Simulation summary

Calculations on the aqueous [Si(C6H4O2)2(OH)]⁻ ion (trigonal bipyramidal, singlet, ligand bound by 4 phenolic O; ligand, in any protonation state: catecholate) with B3LYP-D4/C-PCM with no outer waters yield an O-H bond distance (most positive H) of 0.968 Å, a zero-point energy of 504.7 kJ mol⁻¹ and a number of atoms coordinated to Si of 5.

Calculations on an In atom (neighbours O at 2.01, 2.10, 2.21, 2.23 and 2.28 Å; nearest metal Zn at 3.01 Å; 2.24 Å from the defect) at an O vacancy (charge +1; the missing O was bonded to 1 In, 1 Ga and 2 Zn; nearest metals Zn at 1.9 Å, Zn at 1.9 Å, In at 2.2 Å, Ga at 2.9 Å and Ga at 3.6 Å) in amorphous InGaZnO_x (In/Ga/Zn molar ratio 1/1/2) with r²SCAN (remark: not checked against measurements; a learned potential made the glass; it may ionize in a larger cell; this method's Ga and In couplings were 30 to 70% too small in two measured radicals; the isotropic part lacks core polarization; this form is never the stable one in HSE06) yield an isotropic part of the ¹¹⁵In hyperfine tensor of 185 MHz, an A_min(¹¹⁵In) (hyperfine principal value of smallest magnitude) of 165 MHz, a ¹¹⁵In hyperfine coupling tensor principal component (intermediate in magnitude) of 171 MHz and a principal ¹¹⁵In hyperfine coupling constant of greatest magnitude of 218 MHz.

With transition-state theory with Eckart tunneling on PBE0-D3(BJ)//ωB97X-D3(BJ), we obtain for the gas-phase abstraction Pt(MeCp)(CH3)3 + NH2 → Pt(MeCp)(CH2)(CH3)2 + NH3 (remark: not checked against measurements) a common logarithm of the high-pressure limiting rate coefficient in cm³ molecule⁻¹ s⁻¹ at 100 °C of -14.6, a common logarithm of the high-pressure limiting rate coefficient in cm³ molecule⁻¹ s⁻¹ at 200 °C of -14.4, a common logarithm of the high-pressure limiting rate coefficient in cm³ molecule⁻¹ s⁻¹ at 300 °C of -14.3 and a common logarithm of the high-pressure limiting rate coefficient in cm³ molecule⁻¹ s⁻¹ at 400 °C of -14.1.

With r²SCAN, we obtain for substitutional C on the O site adjacent to a H interstitial defect in monoclinic Ga2O3 (charge +3, at a 3-fold site of O, C1 but nearly Cs symmetry, local vibrational mode: the 2nd highest of 5, a bend or wag of H across its bond to C) a fraction of the mode's kinetic energy localized on the defect's H atom of 0.82, a fraction of the mode's kinetic energy localized on the defect's C atom of 0.14 and a normalized kinetic energy distribution (KED) weight in the mode for a neighboring O atom 1.46 Å away from the defect's C of 0.02.

With HSE06 ΔSCF, we obtain for a Hf atom (bonded to 6 O at 2.06 to 2.59 Å and 1 Si at 2.68 Å; 1.7 Å from the defect's centre; 1.2 Å into the orthorhombic Hf0.5Zr0.5O2 from the interface) at an O vacancy (charge -2; 0.3 Å into the orthorhombic Hf0.5Zr0.5O2 from the interface) in a stack of o-Hf0.5Zr0.5O2(100) on a-SiO2 (remark: atoms' shifts narrowly missed their lab check; one small model of the interface; the alloy is an ordered stand-in; the frozen core made Hf's shifts 21% too large in test molecules) a Hf 4f BE shift vs. the same atom without the defect of -1.95 eV.

Calculations on diffusion of Ir-site Ru via Ir vacancies in face-centered cubic Ir (path: the lowest for long-range travel) with r²SCAN (remark: a rival form or path lies close; the same calculation in PBEsol missed its lab check) yield an activation volume for migration (positive when the barrier increases with pressure) of 4.2 Å^3, a biaxial strain sensitivity of the activation energy for migration, (111) plane, tension positive, signed minimum over orientations of -161 meV/%, a rate of change of the diffusion barrier with equibiaxial tensile strain in the (111) plane, highest value over orientations of -134 meV/%, a minimum strain derivative of the migration barrier over orientations, uniaxial stress along [100] (tensile strain positive) of -186 meV/% and a highest change in migration barrier per unit tensile strain over all orientations, uniaxial stress along [100] of 27 meV/%.

Calculations on the reaction C2H6* → 2 CH3* on Rh(111) with r²SCAN+rVV10//rev-vdW-DF2 (remark: the same calculation in rev-vdW-DF2 missed its lab check; the slab's lower magnetic state isn't used) yield a transition-state energy relative to the adsorbed reactant of 1.96 eV and an E_a,app (from the gas-phase reactant) of 1.56 eV.

Calculations on an O atom (neighbours Ga at 1.81 Å (which has 4 O), Ga at 1.85 Å (4 O), Ga at 2.17 Å (4 O); 2.59 Å from the defect) at an O vacancy holding one H (charge -1; as H on metal; the missing O was bonded to 3 Ga; nearest metals Ga at 1.4 Å, Ga at 1.6 Å, Ga at 2.2 Å, Ga at 3.4 Å and Zn at 3.4 Å) in amorphous Ga-Zn-O with Ga:Zn = 2:1 with r²SCAN ΔSCF (remark: not checked against measurements; a learned potential made the glass; metals trap two of the electrons, and in HSE06 such forms are almost never as stable as charge +1; without the cell's charged background, about 0.2 eV higher per unit of positive charge) yield an O 1s binding energy relative to the average for oxygen in the defect-free film of -0.20 eV.

With LDA, we obtain for (Ga + Sb)-doped rutile TiO2 (8-f.u. cell, Ti sites substituted with 2 Ga and 2 Sb) (lowest arrangement found, stress-free, space group Cmmm, the ideal rutile cell's axes a ≤ b, single domain at 0 K and fixed strain) (remark: the same calculation in r2SCAN+rVV10 missed its lab check; undoped rutile TiO2 comes out much too soft) a minimum eigenvalue of the total (electronic + ionic) dielectric tensor of 20.7, a middle eigenvalue of ε_static of 29.4 and a largest principal component of the total (electronic + ionic) static dielectric tensor of 78.8.

Calculations on the intrinsic stacking fault (ISF) on (111) in cubic CdTe [F-43m] (under 2% tensile biaxial strain in the plane) with PBEsol on r²SCAN geometries (remark: not checked against measurements) yield a planar fault energy of 14.2 mJ/m².

With transition-state theory on r²SCAN+rVV10, we obtain for HfCl4 adsorbed on a full inhibitor layer of butanethiol (bound by BuSH → C4H9* + S* + ½ H2; 2.7 per nm²), less one molecule per cell, on pristine W(110) (1.48 nm² cell, gas at 10 Pa) (remark: not checked against measurements; with estimated vibrations) a log10 θ_mol,eq (fractional, non-reactive) at 250 °C of 0.0.

Calculations on MoCl5 adsorbed on a full inhibitor layer of butanethiol (bound by BuSH + OH* → C4H9S* + H2O; 3.3 per nm²) on a-HfO2 with a surface OH coverage of 6.7 per nm² (1.19 nm² cell) with transition-state theory on r²SCAN+rVV10 (remark: not checked against measurements; one patch of a glass that a learned potential made; with estimated vibrations) yield an E_a(molecular desorption, 400 °C) in the Arrhenius rate law of 1.57 eV, a log10 of the attempt frequency for molecular desorption in s⁻¹ at 400 °C of 19.1, a log10 k_des (k_des in s⁻¹) for desorption of the intact molecule at 250 °C of 3.9, a log10 k_des (k_des in s⁻¹) for desorption of the intact molecule at 400 °C of 7.3 and a log10 k_des (k_des in s⁻¹) for desorption of the intact molecule at 550 °C of 9.4.

Calculations on tetragonal (P42/nmc) HfO2 with Nd on 12.5% of the cation sites and compensating vacancies on 3.12% of the O sites (stress-free, one quasi-random Hf28Nd4O62 cell) with LDA (remark: not checked against measurements; the tetragonal cell is distorted, and is tetragonal only on average) yield a min(a_pc, b_pc, c_pc) of 5.068 Å, an intermediate-length cell edge in the pseudocubic setting of 5.072 Å and a longest pseudocubic lattice parameter of 5.100 Å.

Calculations on the gas-phase dissociation SiMe3(vinyl)⁺ → SiMe2(vinyl)⁺ + CH3 with ωB97M-V//ωB97X-D3(BJ) (remark: not checked against measurements) yield a 0 K dissociation energy of 0.85 eV.

Calculations on an O atom (of a hydroxyl; neighbours Zn at 2.01 Å (which has 4 O), In at 2.28 Å (6 O), In at 2.30 Å (5 O); H at 0.987 Å; 0.99 Å from the defect) at interstitial H (charge +1; as a hydroxyl; nearest metals Zn at 2.4 Å, In at 2.6 Å, In at 2.7 Å, Zn at 2.9 Å and Zn at 3.0 Å) in amorphous InGaZnO4 generated with a cooling rate of 3 K/ps with HSE06 on r²SCAN geometries (remark: such values missed their lab check; a learned potential made the glass) yield a nuclear quadrupole coupling constant C_Q of ¹⁷O of -4.98 MHz and an EFG tensor asymmetry of 0.30.

Calculations on Mo(CO)4* on Mo(110) with rev-vdW-DF2 yield a net atoms-in-molecules (AIM) charge of the adsorbate of -3.43 e, an adsorbate-induced work function change, one adsorbate per 1.12 nm² of 0.32 eV and a largest harmonic frequency of the adsorbed species of 1490 cm-1.